Calculated properties

Formula & Case & Method & Remark & Isotropic ²⁹Si hyperfine coupling a [MHz] & Axial ²⁹Si hyperfine coupling b (A∥ = a + 2b) [MHz] \\
\hline
diamond cubic silicon & hydrogen in an interstitial position complexed with oxygen in an interstitial position, charge 0, spin 1/2, about Cs symmetry, nucleus: Si with 1 O at 1.65 Å and 3 Si at 2.33 to 2.35 Å, 4.47 Å from the atom with the most spin & PBEsol on HSE06 geometries & this charge is never the stable one; probably depends on the cell's size; the isotropic part lacks core polarization & -20.8 & -0.70 \\